Simulation summary

Sn4SbSe7 (space group No. 8) by PBEsol -> crystallographic density Dx 6.07 g/cm3, E_compound − E_competing phases 27 meV atom⁻¹, total density of states (TDOS) at EF 0.34 per eV per atom
Ta3GeC (space group No. 63) by r2SCAN -> crystallographic density Dx 14.35 g/cm3, E_compound − E_competing phases -3 meV atom⁻¹, cohesive energy 7.64 eV/atom, total density of states (TDOS) at EF 0.36 per eV per atom
Bi2In2Te5 (space group No. 164) by r2SCAN+rVV10 -> crystallographic density Dx 7.25 g/cm3, E_compound − E_competing phases 75 meV atom⁻¹, cohesive energy 2.79 eV/atom, total density of states (TDOS) at EF 0.46 per eV per atom
NaGdPd2F8 (space group No. 97) by r2SCAN -> crystallographic density Dx 5.60 g/cm3, E_compound − E_competing phases 27 meV atom⁻¹, cohesive energy 4.35 eV/atom
Sr2PdGa3 (space group P-6m2) by r2SCAN -> crystallographic density Dx 5.38 g/cm3, E_compound − E_competing phases 27 meV atom⁻¹, cohesive energy 3.34 eV/atom, total density of states (TDOS) at EF 0.64 per eV per atom
Mn7Pd9 (space group No. 139) by r2SCAN -> crystallographic density Dx 9.43 g/cm3, E_compound − E_competing phases -9 meV atom⁻¹, cohesive energy 4.24 eV/atom, total density of states (TDOS) at EF 0.25 per eV per atom
Ag3SbTe4 (space group No. 12) by r2SCAN+rVV10 -> crystallographic density Dx 7.58 g/cm3, E_compound − E_competing phases 22 meV atom⁻¹, cohesive energy 2.86 eV/atom, total density of states (TDOS) at EF 0.40 per eV per atom
Sc5Ge3 (space group P63/mcm) by r2SCAN -> crystallographic density Dx 4.57 g/cm3, E_compound − E_competing phases -107 meV atom⁻¹, cohesive energy 4.89 eV/atom, total density of states (TDOS) at EF 0.55 per eV per atom
stannite-type Cu2MgSnS4 by r2SCAN -> crystallographic density Dx 4.01 g/cm3, E_compound − E_competing phases 19 meV atom⁻¹, cohesive energy 3.80 eV/atom
Cu3Mo2O8(OH)2 (space group No. 2) by r2SCAN+U -> crystallographic density Dx 4.35 g/cm3, E_compound − E_competing phases -9 meV atom⁻¹; vs experiment: Cu3Mo2O8(OH)2 (lindgrenite, P21/c): density = 4.26 g/cm³ (single crystal, measured specific gravity)
Sr7Bi3O2 (space group No. 139) by r2SCAN+rVV10 -> crystallographic density Dx 5.94 g/cm3, E_compound − E_competing phases 54 meV atom⁻¹, cohesive energy 3.95 eV/atom, total density of states (TDOS) at EF 0.31 per eV per atom
RhPd3 (space group I4/mmm) by r2SCAN -> crystallographic density Dx 11.85 g/cm3, E_compound − E_competing phases 57 meV atom⁻¹, cohesive energy 4.37 eV/atom, total density of states (TDOS) at EF 0.86 per eV per atom
Ag3SnTe3 (space group R-3) by HSEsol -> crystallographic density Dx 7.42 g/cm3, E_compound − E_competing phases 35 meV atom⁻¹
Ni2Co(PO4)2 (space group No. 14) by r2SCAN+U -> crystallographic density Dx 4.33 g/cm3, E_compound − E_competing phases 2 meV atom⁻¹
AgAsSe2 (space group No. 166) by rev-vdW-DF2 -> crystallographic density Dx 6.61 g/cm3, E_compound − E_competing phases 13 meV atom⁻¹, total density of states (TDOS) at EF 0.12 per eV per atom
Na3Hg4Tl2 (space group No. 66) by r2SCAN -> crystallographic density Dx 9.28 g/cm3, E_compound − E_competing phases -4 meV atom⁻¹, cohesive energy 1.26 eV/atom, total density of states (TDOS) at EF 0.21 per eV per atom